SnGeSi4 [P3m1] / PBEsol / B0 75 GPa
AgAuSc [I4mm] / HSE06 / B0 109 GPa
ordered HgSe0.25Te0.75 [R3m] / PBEsol / B0 44 GPa
ordered Cs0.5K0.5LiSe [P4mm] / PBEsol / B0 19 GPa